Within DD-PBE0 on HSE06 geometries, a tantalum–zinc defect pair (Ta_Sn–Zn_Sn) in cassiterite (tin dioxide) (charge +1, spin 1, about C1 symmetry, nucleus: Zn with 4 O at 1.94 to 2.22 Å, part of the defect, 2.31 Å from the atom with the most spin) (remark: the isotropic part lacks core polarization) is found to have a ⁶⁷Zn Fermi contact parameter a of -6.81 MHz and an axial hyperfine parameter b(⁶⁷Zn) (where A∥ = a + 2b) of 0.36 MHz.